Computed values

We ran PBEsol on Ag6Pt in I4/mmm (using the NiAg6 cell parameters) and found that its density of states within about 0.2 eV of the Fermi energy is 0.310 states/eV per atom.